{"compound": "Pb4S3Se", "space_group": "Pmmm", "method": "PBEsol", "formation energy [eV atom⁻¹]": -0.55}
{"compound": "tetragonal BaCu2Se2", "space_group": "I4/mmm, tetragonal", "method": "PBEsol", "formation energy [eV atom⁻¹]": -0.90}